Simulation summary

Within dielectric-dependent r2SCAN hybrid on r2SCAN geometries, tungsten replacing silicon at the carbon-core 90° Shockley partial basal dislocation in silicon carbide (SiC) (No. 186) (4H polytype, Burgers vector 1/3⟨1-100⟩, line along ⟨11-20⟩, glide plane (0001), core structure: glide set, with the single-period reconstruction, one defect per 12.3 Å of line) (remark: the same calculation in r2SCAN missed its lab check in Si; the clean core has a lower form, which was corrected for) is found to have a binding energy to the dislocation (positive = attractive) for a mid-gap Fermi level, charge state 0 at the core and +1 in the bulk of 2.64 eV.
Ga on In's site at the P core of the 90° Shockley partial in InP (F-43m) (Burgers vector 1/6⟨112⟩, line along ⟨110⟩, glide plane (111), core structure: glide set, with the double-period reconstruction, one defect per 16.7 Å of line) was studied in HSE06 on r2SCAN geometries (remark: the same calculation in r2SCAN missed its lab check in Si), where its defect–dislocation interaction energy, attraction counted as positive, Fermi energy 0.55 eV above the valence band edge equals 0.19 eV and its defect–dislocation interaction energy, attraction counted as positive, Fermi energy 1.35 eV above the valence band edge equals 0.19 eV.
Within HSE06 on r2SCAN geometries, Cu_i at the Ga core of the Lomer edge dislocation in gallium arsenide (GaAs) (No. 216) (Burgers vector 1/2⟨110⟩, line along ⟨110⟩, glide plane (001), core structure: 5/7 ring, one defect per 16.0 Å of line) (remark: the same calculation in r2SCAN missed its lab check in Si; includes the potential of a charged line, which depends on the cell; the crystal between the cell's cores is strongly sheared) is found to have a defect–dislocation interaction energy, attraction counted as positive, Fermi energy 0.28 eV above the valence band edge of 0.81 eV and a defect–dislocation interaction energy, attraction counted as positive, Fermi energy 0.69 eV above the valence band edge of 0.81 eV.